DFT results

| Formula | Case | Functional | Remark | Kinetic energy of the Si ejected from the back [eV] | Exit angle of the Si ejected from the back (from the normal) [degrees] |
|---|---|---|---|---|---|
| Si(100)-(2×1) surface with all dimers doubly occupied by H (one per dimer atom) | one impact of a neutral 50 eV Ar atom, incident along the normal, on a line that passes 1.92 Å from Si 1.2 Å below the top and 0.14 Å from Si 2.5 Å below the top, slab at 0 K | r²SCAN molecular dynamics | not checked against measurements; the slab is thin for this impact; one trajectory, not a mean | 23.39 | 10 |